First-principles data

* reaction Ru(Cp)* + O* → Ru* + cyclo[CH(O)CHCHCHCH]* on Ru(10-11): RPBE//rev-vdW-DF2 (remark: the path may rise further; a lower path, on which other bonds change too, may exist; only an estimate, as no saddle converged) energy barrier measured from the isolated adsorbed reactants 3.13 eV
* NH3* + Br* → NH2* + HBr* step on the (111) surface of Mo: r²SCAN+rVV10//rev-vdW-DF2 (remark: the same calculation in rev-vdW-DF2 missed its lab check) energy barrier measured from the isolated adsorbed reactants 2.16 eV